DFT results

Σ11 (441)/(-2-25)[1-10] asymmetric tilt grain boundary in diamond-cubic Si | GGA-PBEsol (remark: from thin grains and few k-points, so it can be tenths of an eV off) | EHO − E_VBM(bulk): -0.05 eV | energy of the lowest empty state relative to the bulk conduction-band edge: -0.05 eV
Σ9 (771)/(-5-57)[1-10] asymmetric tilt grain boundary in diamond-cubic C | r²SCAN (remark: from thin grains and few k-points, so it can be tenths of an eV off; the two grains' band edges are offset, which narrows the gap; a lower structure may exist) | EHO − E_VBM(bulk): -0.32 eV | energy of the lowest empty state relative to the bulk conduction-band edge: -2.13 eV
(321) twin boundary in rutile SnO2 | r²SCAN (remark: from thin grains and few k-points, so it can be tenths of an eV off) | EHO − E_VBM(bulk): 0.17 eV | energy of the lowest empty state relative to the bulk conduction-band edge: -0.24 eV
Σ = 17 [1-10](223) symmetrical tilt boundary in NaCl-type MgO | r²SCAN (remark: from thin grains and few k-points, so it can be tenths of an eV off; the two grains' band edges are offset, which narrows the gap) | EHO − E_VBM(bulk): 0.41 eV | energy of the lowest empty state relative to the bulk conduction-band edge: -1.04 eV
(-102) twin boundary in monoclinic ZrO2 | GGA-PBEsol (remark: from thin grains and few k-points, so it can be tenths of an eV off) | EHO − E_VBM(bulk): 0.29 eV | energy of the lowest empty state relative to the bulk conduction-band edge: -0.11 eV
Σ3 (111)[1-10] symmetric tilt grain boundary in diamond-cubic Ge | r²SCAN (remark: from thin grains and few k-points, so it can be tenths of an eV off) | EHO − E_VBM(bulk): 0.04 eV | energy of the lowest empty state relative to the bulk conduction-band edge: 0.02 eV
the (-101) twin boundary in monoclinic HfO2 | r²SCAN (remark: from thin grains and few k-points, so it can be tenths of an eV off) | EHO − E_VBM(bulk): 0.06 eV | energy of the lowest empty state relative to the bulk conduction-band edge: 0.01 eV
(311) twin boundary in rutile TiO2 | GGA-PBEsol (remark: from thin grains and few k-points, so it can be tenths of an eV off; the two grains' band edges are offset, which narrows the gap; may depend on the cell's size) | EHO − E_VBM(bulk): -0.13 eV | energy of the lowest empty state relative to the bulk conduction-band edge: 0.11 eV